Simulation summary

Q: What does r2SCAN+DMFT on the frontier bands at 600 K, paramagnetic give for RbSrNb2O6 (P4/mmm)?
A: The quasiparticle mass renormalisation factor from DMFT in the frontier-band subspace is 1.2, the Sommerfeld coefficient γ per formula unit from DMFT on the frontier bands is 4.9 mJ/(mol K²), the theoretical electronic gap of the paramagnetic phase from dynamical mean-field theory applied to the frontier bands is 0.0 eV and the persistent local magnetic moment along one axis in the paramagnetic state (frontier-band DMFT) is 0.1 μB.